DFT results

Task: estimate the LDA result for Pd substituting for Ni (site 2 of 2) in CoPt4Ni2Cu (P4mm) (25% Pd).
Answer: density of states within about 0.4 eV of the Fermi level 1.319 states/eV per atom, spin polarisation near the Fermi level -24.87 %, net spin moment of the cell 7.495 μB and largest spin moment on one atom 1.798 μB

Task: estimate the r2SCAN result for Nb<sub>5</sub>Se<sub>4</sub>(1 1 0) (I4/m) (13.9 Å thick film).
Answer: work function 3.74 eV

Q: What does GLLB-SC give for Sr<sub>4</sub>AsPClBr (P2/m) (remark: doubtful)?
A: The hole mass (harmonic mean over directions) is 1.004 m_e.

Q: What does HSE06 give for a substitutional zirconium impurity at the vanadium site in Ca<sub>2</sub>VO<sub>3</sub> (C2/m) (1 in every 8 substituted)?
A: The lattice constant a is 5.695 Å, the lattice constant b is 3.296 Å, the lattice constant c is 7.918 Å, the mean distance from the doped site to its 6 nearest neighbours is 2.286 Å and the change in volume per atom is 1.024 %.

Q: What does HSE06 give for Zr<sub>2</sub>Sn(0 0 1) (Pnma) (4.6 Å thick film)?
A: The density of states within about 0.2 eV of the Fermi level is 0.888 states/eV per atom.

Task: estimate the PBEsol+DMFT result for a 2D form of Cu<sub>2</sub>MoCl<sub>6</sub> (R3) (1L).
Answer: largest lasting moment of a d shell in the paramagnet 2.051 μB and largest instantaneous moment of a d shell 2.517 μB

Q: What does r2SCAN give for a substitutional palladium impurity at the iridium site in Y<sub>4</sub>IrIn (F-43m) (1 in every 4 substituted)?
A: The lattice constant a is 13.71 Å, the mean distance from the doped site to its 6 nearest neighbours is 2.885 Å and the change in volume per atom is 0.519 %.

Task: estimate the r2SCAN result for the (11-20) surface of SrIn2N2 (P63/mmc) (3.5 Å film).
Answer: computed smallest direct gap 0.910 eV

Q: What does SG4 give for Zr<sub>2</sub>TiVN<sub>4</sub> (R3m)?
A: The density of states within about 0.4 eV of the Fermi level is 0.497 states/eV per atom.

Task: estimate the HSE06 result for the (110) surface of AuBi (Fm-3m) (14.4 Å film).
Answer: work function 4.43 eV

Q: What does r2SCAN+D3(BJ)-ATM give for a substitutional lithium impurity at the magnesium site (site 2 of 2) in Mg<sub>3</sub>ZnO<sub>4</sub> (C2/c) (1 in every 12 substituted) (remark: doubtful: the moment doesn't fit the electron count, so bands are partly filled on this k-mesh)?
A: The net spin moment of the cell is 0.841 μB and the largest spin moment on one atom is 0.150 μB.

Q: What does PBEsol give for a neutral titanium-site vacancy (site 1 of 3) in Ti<sub>7</sub>Co<sub>3</sub> (P6<sub>3</sub>mc) (40-site supercell)?
A: The density of states within about 0.4 eV of the Fermi level is 1.256 states/eV per atom.

Task: estimate the PBEsol result for Mg2LaSnGe (I4mm).
Answer: elastic constant C33 89.97 GPa, elastic constant C44 21.16 GPa, Poisson's ratio (Hill average) 0.303, longitudinal speed of sound in a polycrystal 4.216 km/s, transverse speed of sound in a polycrystal 2.241 km/s and elastic Debye temperature 258.7 K

Task: estimate the PBEsol result for Fe<sub>4</sub>Rh<sub>5</sub>Cu(1 0 1) (P4/mmm) (5.8 Å thick film).
Answer: computed band gap 0.00 eV

Task: estimate the PBEsol result for Al<sub>12</sub>GeP<sub>7</sub>As<sub>2</sub>Sb<sub>2</sub> (P1) (pair in the far arrangement) (remark: doubtful: the reference from which the result counts may be unsound).
Answer: interaction energy of the pair (negative for attraction) -0.025 eV

Task: estimate the PBEsol result for Pd<sub>2</sub>NiAu(10-10) (R-3m) (5.6 Å thick film).
Answer: net moment 0.36 μB/atom